Calculated properties

formula & space group & case & method & remark & result \\
\hline
P1 V3 & #223 & - & LAK & - & density of electronic states g(E) within roughly 0.4 eV on either side of the Fermi level 0.681 states/eV per atom \\
Al2 S1 Si1 & #122 & (110) facet, 7.8 Å thick & WC & - & calculated lowest direct band-gap energy E$_{dir}$ 0.844 eV \\
Cd5 Se7 Zn2 & #8 & arsenic dopant on a selenium site (site 1 of 7), on 1 of 21 sublattice sites & r2SCAN & - & calculated maximum gap around the Fermi energy 0.807 eV; calculated energy of the lowest unoccupied state relative to the highest occupied state 0.000 eV \\
La4Zn4Si3Ge & C2 & - & HSE06 & - & density of electronic states g(E) within roughly 0.4 eV on either side of the Fermi level 0.420 states/eV per atom \\
Cd1 H1 K2 Sb1 & #11 & (100) facet, 7.1 Å thick & PET-OMat-S (machine-learned potential) & - & surface energy 0.12 J/m2 \\
C3 Nb1 Ta1 Ti2 & #160 & (11$\bar{2}$0) facet, 6.2 Å thick & r²SCAN+SOC & - & work function Φ 3.50 eV \\
H6 Hf1 K2 & #189 & (10$\bar{1}$0) facet, 21.7 Å thick & TASK & doubtful: the result may have an error that comes from the set-up or the analysis & calculated lowest direct band-gap energy E$_{dir}$ 3.890 eV \\
orthorhombic CuGeO$_{3}$ & #51 & bromine dopant on an oxygen site (3-fold site), on 1 of 18 sublattice sites & r²SCAN+D3(BJ) & not the ground state & lattice constant a 8.708 Å; unit-cell edge length b 2.945 Å; cell parameter along the c axis 4.928 Å; mean dopant-site bond length (CN = 3) 2.547 Å; ΔV$_{atom}$/V$_{atom}$ 7.530 % \\
Cr1 Ga2 Ir1 & #225 & germanium dopant on a gallium site, on 1 of 16 sublattice sites & r2SCAN & - & lattice constant a 6.091 Å; mean dopant-site bond length (CN = 8) 2.620 Å; ΔV$_{atom}$/V$_{atom}$ 0.491 % \\
Fe1 O6 Sc2 V1 & #14 & - & WC & - & density of electronic states g(E) within roughly 0.4 eV on either side of the Fermi level 0.705 states/eV per atom; spin polarization ratio near the Fermi energy 1.48 %; largest local magnetic moment (spin contribution) 3.477 Bohr magnetons \\
Hg2Zn2SeTe3 & P3m1 & neutral Zn vacancy (site 2 of 2), 32-atom cell & HSE06 & - & calculated maximum gap around the Fermi energy 0.559 eV; calculated energy of the lowest unoccupied state relative to the highest occupied state 0.000 eV \\
O6 Ta1 Ti1 V2 & #146 & neutral interstitial lithium atom, 40-atom supercell, elemental reference states & r2SCAN & - & energy of formation -0.33 eV \\